| Compound | Symmetry | Theory | Remark | Excess enthalpy over a mechanical mixture of P-3m1 Mg3Sb2 and P-3m1 Mg3As2 [meV/atom] |
|---|---|---|---|---|
| monoclinic Mg6Sb3As | Cm, monoclinic | DFT-r2SCAN | doubtful: the cell and its end members may not have kept one structure | 16.83 |